Formula & Symmetry & Method & Shear elastic modulus [GPa] & Elastic modulus [GPa] \\
\hline
HoSc$_{4}$Mg$_{5}$ intermetallic & P4/mmm & r2SCAN & 30 & 74 \\